Calculated properties

NH* on N/Ti-terminated TiN(100), 1.07 nm² surface supercell by rev-vdW-DF2 → work function (0.9 per nm²) 3.57 eV, mean Bader charge per adsorbate (0.9 per nm²) -0.84 e, work function (3.7 per nm²) 4.47 eV, mean Bader charge per adsorbate (3.7 per nm²) -0.78 e
hydrogen-passivated (2×1) reconstruction of the silicon (001) surface, outside the reaction site, reaction SiH3Cl(g) → SiH3* + Cl* (dissociative adsorption; SiH3 goes to the Ge atom and Cl to the Si atom) at the two atoms of one dimer (bare Si and bare Ge), surface cell area 2.36 nm² by transition-state theory on ωB97M-V//r²SCAN+rVV10 with a CCSD(T) cluster correction (remark: r2SCAN+rVV10 missed its lab check on barriers) → log10 of the rate of crossing the barrier in s⁻¹ (from the gas at 1 Torr, per free site, 400 °C) 2.4, log10 of the rate of crossing the barrier in s⁻¹ (from the gas at 1 Torr, per free site, 600 °C) 2.4, log10 of the rate of crossing the barrier in s⁻¹ (from the gas at 1 Torr, per free site, 800 °C) 2.3, log10 of the rate of crossing the barrier in s⁻¹ (from the gas at 1 Torr, per free site, 1000 °C) 2.4, log10 of the rate constant of crossing the barrier in s⁻¹ (from the adsorbed state, 400 °C) 9.7, log10 of the rate constant of crossing the barrier in s⁻¹ (from the adsorbed state, 600 °C) 10.2
diamond (carbon), Si_i by r²SCAN with HSE06 band edges (remark: a lower state may be missing; a charge may not be stable) → lowest stable charge -2 e
H_i point defect near the interface of a-HfO2 on a-InGaZn4O7, 2.7 Å deep in the amorphous HfO2 measured from interface #1, number of bonds: 1 to O for charge +1 e, 1 to Ga and 1 to Zn for charge -1 e by HSE06 (remark: one site in one model) → net spin moment (charge state +1) 0.00 μB, length of the H atom's shortest bond, to O (charge state +1) 0.966 Å, intrinsic atomic orbital (IAO) charge of the H atom (charge state +1) 0.37 e